Task: estimate the harmonic transition-state theory on r2SCAN+rVV10//rev-vdW-DF2 result for Mo(C$_6$H$_6$)$_2$* → Mo(C$_6$H$_6$)* + C$_6$H$_6$* on Mo(110) precovered with 11.4 H atoms/nm² (1.75 nm² cell) (remark: the same calculation in rev-vdW-DF2 missed its lab check on clean surfaces' barriers; DFT didn't follow the whole path; may be too fast, as any rise to the separated fragments isn't counted).
Answer: log10(k$_1$/s⁻¹), forward step, T = 200 °C 0.3, log10(k$_1$/s⁻¹), forward step, T = 300 °C 2.4 and log10(k$_1$/s⁻¹), forward step, T = 400 °C 3.8

Q: What does LAK on r2SCAN geometries give for an O atom (bonded to 3 In and 1 Ga; 3.64 Å from the defect) at interstitial H (charge -1; as a hydroxyl; nearest metals In at 2.5 Å, In at 2.5 Å, In at 2.8 Å, In at 3.0 Å and In at 3.1 Å) in amorphous In-Ga-O with In:Ga = 3:1 (remark: such values missed their lab check; a learned potential made the glass; it may ionize in a larger cell; metals trap two of the electrons, and in HSE06 such forms are almost never as stable as charge +1; includes a lasting rearrangement of the glass)?
A: The ¹⁷O QCC (C_Q) is -2.25 MHz.

Task: estimate the harmonic transition-state theory on optB88-vdW//rev-vdW-DF2 result for the surface step NH$_2$* + O* ⟶ NH* + OH* on θ-CuAl$_2$(001) terminated by Al (remark: the same calculation in rev-vdW-DF2 missed its lab check on barriers; the saddle has no imaginary mode on a rigid slab).
Answer: log10 of the forward rate constant in s⁻¹ at 200 °C, per site at unit coverages -0.1, log10 of the forward rate constant in s⁻¹ at 300 °C, per site at unit coverages 2.2, log10 of the forward rate constant in s⁻¹ at 400 °C, per site at unit coverages 3.8 and log10 of the reverse rate constant in s⁻¹ at 300 °C, per site at unit coverages 6.6

Task: estimate the r2SCAN ΔSCF result for the H$_{\mathrm{i}}$-B$_{\mathrm{Mg}}$ complex in B1 magnesium oxide (charge +2, atom: Mg with 6 O at 1.99 to 2.18 Å and 1 B at 2.42 Å, 2.4 Å from the defect) (remark: such values missed their lab check, which had only other elements; the frozen core may make Mg's shifts 10 to 20% too large).
Answer: Mg 2p binding energy shift with respect to the pristine bulk 1.07 eV, initial-state component of the magnesium 2p XPS chemical shift, referenced to the defect-free host 1.08 eV and final-state contribution to the Mg 2p core-level shift relative to the perfect crystal -0.01 eV

Task: estimate the scalar-relativistic CCSD(T) result for the carbon–palladium neutral-atom pair in isolation (lowest electronic state found, classical scattering by the repulsive part of the potential, by centre-of-mass energy) (remark: not checked against measurements).
Answer: momentum transfer cross-section σ$_{mt}$ at a collision energy of 100 eV 2.33 Å², momentum transfer cross-section σ$_{mt}$ at a collision energy of 300 eV 1.44 Å², momentum transfer cross-section σ$_{mt}$ at a collision energy of 1000 eV 0.707 Å² and momentum transfer cross-section σ$_{mt}$ at a collision energy of 3000 eV 0.310 Å²

Q: What does r2SCAN + T-matrix and Boltzmann transport give for Ge$_{\mathrm{Sn}}$ in rutile tin dioxide (neutral, averaged over directions) (remark: this method missed its lab check)?
A: The defect concentration for a 10% reduction in lattice thermal conductivity at 300 K is 1.1e+20 per cm³.

Q: What does ωB97M-V//r2SCAN+rVV10 give for the etch step (*N)2SiF2 + H2(g) → (*N)SiHF2 + *NH (H2 breaking the Si-N back bond; once the site has reacted with 1 HF; the site also has a dative bond to *NH2) on Si$_3$N$_4$(0001) (β phase) covered by NH$_2$ at 6.0 per nm² and NH at 6.0 per nm² (1.50 nm² cell) (remark: r2SCAN+rVV10 missed its lab check on barriers; other bonds change too)?
A: The reverse activation energy is 1.89 eV.

Q: What does DFT (r2SCAN) give for an interstitial O$_2$ in amorphous InGaZnO_x (In:Ga:Zn = 5:1:6) (at a site beside a void where it rests at charge 0 as a triplet O2 molecule, with O bonded to no metal, and O bonded to no metal) (remark: a learned potential made the glass; not checked against measurements, and a related check on crystals missed; one site in one model; in a larger cell the conduction band may take its electrons)?
A: The effective electron–electron correlation energy U is 0.80 eV.